Q: What does transition-state theory on r2SCAN+rVV10 give for the reaction O-H* + SiH3(NMe2) → O-SiH3* + HNMe2 (first ligand exchange) on α-cristobalite SiO2(101) with 4.9 single silanols per nm² (1.63 nm² cell) (remark: this method missed its lab check on barriers)?
A: The log10 k for the surface reaction of the adsorbed reactant (k in s⁻¹, 300 °C) is 8.0 and the log10 k for the surface reaction of the adsorbed reactant (k in s⁻¹, 400 °C) is 8.5.

Task: estimate the transition-state theory on HSE06-D3(BJ)//r2SCAN+rVV10 result for the reaction SiH3Cl(g) → SiH3* + Cl* (dissociative adsorption) at two neighbouring top atoms (bare Si and bare Si) on Si(111) surface with its remaining dangling bonds terminated by H (A = 1.15 nm² per surface cell) (remark: r2SCAN+rVV10 missed its lab check on barriers).
Answer: log10 k (s⁻¹) for barrier crossing from the adsorbed state, 800 °C 10.7 and log10 k (s⁻¹) for barrier crossing from the adsorbed state, 1000 °C 10.8

Q: What does transition-state theory on r2SCAN+rVV10 give for the reaction GaCH3* → Ga* + CH3* (decomposition of an adsorbed fragment; the group's CH3 moves to a surface Ge atom that is two bonds from its site) bridging the two atoms of one dimer (Ge and Ge) on otherwise clean Si(001)-2×1, with its top layer of Ge (2.36 nm² cell) (remark: this method missed its lab check on barriers; the surface rearranged as it relaxed)?
A: The log10[k(400 °C)/s⁻¹], starting from the first state of the path is 5.8, the log10[k(600 °C)/s⁻¹], starting from the first state of the path is 7.4, the log10[k(800 °C)/s⁻¹], starting from the first state of the path is 8.4 and the log10[k(1000 °C)/s⁻¹], starting from the first state of the path is 9.1.